Calculated properties

At the r2SCAN level, a random alloy of Zr0.75V0.25O2 (space group P21/c) shows an E_form of -3.41 eV atom⁻¹.
At the r2SCAN+rVV10 level, the (010) surface plane of ordered GeTe0.75Se0.25 (space group P2/c) (2 Te termination above 2 Ge, from the bulk band edges) shows a VBM depth below vacuum of 4.40 eV.
At the r2SCAN+rVV10 level, the (011) surface plane of NaAlI4 (space group Pnma) (I termination above I and I, from the bulk band edges) shows an E_vac − E_CBM of 2.59 eV.
At the r2SCAN level, the (001) surface plane of samsonite (Ag4MnSb2S6) (S termination above Sb, from the bulk band edges) shows a VBM depth below vacuum of 5.70 eV.
According to HSE06, the (010) surface plane of C26H22Bi2Br6S4 (space group P-1) (H termination above H, C, H, H, CHS, 2 C (out of C2Br) and C, from the bulk band edges) has an E_vac − E_CBM of 2.67 eV.
At the r2SCAN with HSE06 band edges level, a vacant Ag site (VAg) in AgCd2AlO4 (space group I-42m) (remark: further charges may be stable) shows a zero-phonon line for electron capture in charge state 0 of 0.43 eV, a Franck-Condon shift d_FC for capture of an electron by a center of charge 0 of 0.54 eV, an average phonon energy ⟨ħω⟩ for electron trapping at a defect of charge 0 of 48 meV, a lower bound on the Huang–Rhys factor S for electron capture in charge state 0 of 11.4 and a classical barrier height E_b for radiationless electron capture at defect charge 0 of 0.01 eV.
At the HSE06 level, a random alloy of Mg0.636Zn0.364Te (space group P63mc) shows a calculated E_gap with SO coupling of 2.57 eV and a calculated bandgap bowing coefficient b of 0.75 eV.
At the r2SCAN level, the (110) surface plane of SrLaO2(O2) (space group Cm) (O termination above O and La) shows a work function Φ of 5.71 eV.
According to r2SCAN+rVV10 with HSE06 band edges, F incorporated on the O sublattice (FO) in Sr3SiO (space group Pnma) (Δμ at the growth limit of lowest defect ΔH_f) has a defect formation energy E^f for a mid-gap Fermi level of 0.37 eV.
According to r2SCAN, a dilute S solute in B1 HfN (remark: it replaces N; with a chemical potential of -3.23 eV for the replaced atom) has an enthalpy of solution from the pure element of -0.20 eV.
According to r2SCAN+rVV10, the (130) surface plane of Ca3As4 (space group Fdd2) (2 As termination above 3 Ca, from the bulk band edges) has a VBM depth below vacuum of 4.20 eV.
At the r2SCAN with HSE06 band edges level, antisite Ga on the Ge sublattice (GaGe) in BaGa2Ge2O8 (space group P21/c) (4e Wyckoff site, (x, y, z) = (0.06, 0.08, 0.74)) (remark: further charges may be stable) shows a zero-phonon line for electron capture in charge state 0 of 3.20 eV, a Franck-Condon shift d_FC for capture of an electron by a center of charge 0 of 1.22 eV, an average phonon energy ⟨ħω⟩ for electron trapping at a defect of charge 0 of 52 meV, a lower bound on the Huang–Rhys factor S for electron capture in charge state 0 of 23.6, a classical barrier height E_b for radiationless electron capture at defect charge 0 of 0.81 eV and a PL peak position for radiative electron capture by the 0 charge state of 1.98 eV.
According to r2SCAN, the (100) surface plane of Heusler Co2VSi (2 Co termination above VSi and, on the other side, VSi termination above 2 Co) has a mean specific surface energy of 2.67 J/m² and an azimuthally averaged mean surface stress (tensile > 0) of 4.2 N/m.
According to r2SCAN, a random alloy of Ta0.25Y0.75B2 (space group P6/mmm) has a mixing energy of -25.8 meV/atom, an Ω (regular solution model) of -0.412 eV per shared site, a mass per unit volume of 6.61 g/cm³ and a unit-cell volume increase over the Vegard value of -1.4 %.
At the HSE06 level, a Sm-on-Ag substitution in ordered AgInSe0.5S1.5 (space group C2, #5) (remark: further charges may be stable; 4f levels left out) shows a (+2/+1) CTL above the VBM of 1.27 eV, a (+2/+1) CTL below the CBM of 0.07 eV, a (+1/0) CTL above the VBM of 1.33 eV and a (+1/0) CTL below the CBM of 0.02 eV.
According to r2SCAN+U, the (0001) surface plane of YCrSeO6 (space group P-31c) (half a plane of CrSe termination above 3 O) has an outward relaxation of surface Cr atoms relative to the slab center of -0.64 Å and an outward relaxation of surface Se atoms relative to the slab center of -0.05 Å.
According to HSE06, F incorporated on the O sublattice (FO) in SrCa2O3 (space group P-3m1) (Wyck. 1b, frac. coords. 0 0 0.5) has a (+1/0) CTL above the VBM of 4.97 eV and a (+1/0) CTL below the CBM of 0.03 eV.
According to r2SCAN+rVV10, the (001) surface of CsCuS4 (space group P212121) (ending in Cs over S) has a direction-averaged surface stress (tensile positive) of 0.1 N/m.
According to r2SCAN, the (100) surface plane of cementite-type Co3C (Co termination above C) has a work function Φ of 4.51 eV.
According to r2SCAN+rVV10, BiCuF6 (space group C2/m) has a calculated minimum direct energy gap of 1.64 eV and a calculated E_gap with SO coupling of 1.51 eV.
At the r2SCAN+rVV10 level, a dilute Mn solute in 1T-VS2 (space group P-3m1) (remark: it replaces V; with a chemical potential of -3.08 eV for the replaced atom) shows an enthalpy of solution from the pure element of -2.23 eV.
At the r2SCAN with HSE06 band edges level, a N interstitial (N(i)) in Ca2ZnN2 (space group I4/mmm) (Δμ at the growth limit of lowest defect ΔH_f) shows an E_f(q = +1, E_F = E_VBM) of 2.44 eV, an E_f(q = 0, E_F = E_VBM) of 2.86 eV, an E_f(q = -1, E_F = E_VBM) of 3.90 eV, an E_f(q = -2, E_F = E_VBM) of 6.18 eV and an E_f(q = -3, E_F = E_VBM) of 7.55 eV.
According to HSE06, the (10-14) surface plane of SbSiTe3 (space group R-3) (Te termination above Te, Sb and Si, from the bulk band edges) has a VBM depth below vacuum of 4.96 eV.
At the r2SCAN+rVV10 with HSE06 band edges level, N incorporated on the P sublattice (NP) in SrIn2P2 (space group P63/mmc) (Δμ at the growth limit of lowest defect ΔH_f) shows an E_f(q = 0, E_F = E_VBM) of 1.48 eV, an E_f(q = -1, E_F = E_VBM) of 2.47 eV and an E_f(q = -2, E_F = E_VBM) of 3.69 eV.